formula, space group, system, functional, V/N [Å³ per atom]
Ag2Cu2Al3, I4mm, +1% equibiaxial strain in (001), r2SCAN, 15